Compound & Symmetry & System & Method & Remark & Result \\
\hline
amorphous In-Ga-Zn-O (In:Ga:Zn = 3:1:1) & - & O atom (bonded to 2 Ga and 1 Zn; 3.56 Å from the defect) at interstitial H (charge -1; as H on metal; nearest metals In at 1.8 Å, In at 1.9 Å, In at 3.1 Å, In at 3.3 Å and Ga at 3.4 Å) & DFT-r2SCAN & such values missed their lab check; a learned potential made the glass; usually not the lowest form at this charge & oxygen-17 quadrupolar coupling C_Q 6.13 MHz; quadrupolar asymmetry parameter η$_Q$ 0.46 \\
amorphous In-Ga-Zn-O (In:Ga:Zn = 1:1:2) & - & hydroxyl's H at interstitial H (charge -1; with two electrons trapped on metals) & DFT-r2SCAN & such values missed their lab check, which had only other elements; a learned potential made the glass; most sites may ionize in a larger cell; some sites aren't minima in HSE06; most sites include a lasting rearrangement of the glass; most sites are probably less stable than at charge +1 & site-averaged ²H NMR quadrupolar coupling magnitude C_Q (12 sites whose oxygen is bonded to 1 indium and 2 zinc neighbours) 0.239 MHz; mean abs(C_Q) of ²H over 4 sites where the attached O is coordinated by 3 Zn 0.223 MHz \\
29.8 H/nm² adsorbed on the initially bare 4H-SiC (11-20) surface & - & 1.07 nm² supercell & rev-vdW-DF2//r2SCAN+rVV10 & a rebuilt layer, which a real surface needn't reach; r2SCAN+rVV10 missed its lab check on level shifts & ΔV$_{vac}$ relative to the unmodified surface, referenced to the bulk-like potential in the slab interior -0.66 eV \\
gallium phosphide & F-43m & P primary knock-on atom (PKA), E$_{PKA}$ = 15.7 eV, one run, T = 0 K, 144 atoms, CN = 4 (Ga), initial velocity ≈3° off [110] and 33° off the PKA→bonded neighbor vector, impact parameter b = 0.2 Å to P 3.9 Å ahead & HSE06 on r2SCAN geometries & not checked against measurements & trajectory maximum of E$_{pot}$ − E$_{pot}$(perfect crystal) 13.44 eV \\
bare θ-TaN(0001), ending in Ta & - & ordered monolayer of the amine C8H19N (R-NH2 → RNH2*, R = octyl), coverage 4.48 molecules nm⁻², 1 per surface cell & BEEF-vdW on rev-vdW-DF2 geometries & not checked against measurements & substrate workfunction (WF) before SAM deposition 5.26 eV \\
non-crystalline Ga-Zn oxide of metal composition Ga:Zn = 5:1 & - & O atom (bonded to 2 Ga and 1 Zn; 2.59 Å from the defect) at interstitial H (charge -1; as H on metal; nearest metals Ga at 1.6 Å, Ga at 2.3 Å, Ga at 2.8 Å, Ga at 2.9 Å and Zn at 3.0 Å) & LAK on r2SCAN geometries & such values missed their lab check; a learned potential made the glass; usually not the lowest form at this charge & oxygen-17 quadrupolar coupling C_Q 5.11 MHz \\
product complex for the gas-phase ligand-exchange reaction TaH$_3$(CH$_3$O)$_2$ + SiH$_4$ → TaH$_4$(CH$_3$O) + SiH$_3$OCH$_3$ & - & singlet state & ωB97M-V//ωB97X-D3(BJ) & not checked against measurements & relative enthalpy at 298 K (vs. separated reactants) 40.0 kJ/mol \\
β-Ga2O3 & C2/m & Ca on Ga's site next to Li on Ga's site, charge 0, spin 1/2, on the Ga site with 4 O at a mean 1.84 Å and the Ga site with 6 O at a mean 2.00 Å, about C1 symmetry, nucleus: Li with 4 O at 1.77 to 2.29 Å, part of the defect, 2.47 Å from the atom with the most spin & r2SCAN on HSE06 geometries & - & isotropic hyperfine constant a(⁷Li) -1.87 MHz; anisotropic ⁷Li hyperfine constant b (A∥ = a + 2b) 2.16 MHz; C$_Q$(⁷Li) 0.39 MHz; net spin within the atom's Voronoi cell -0.002 electrons \\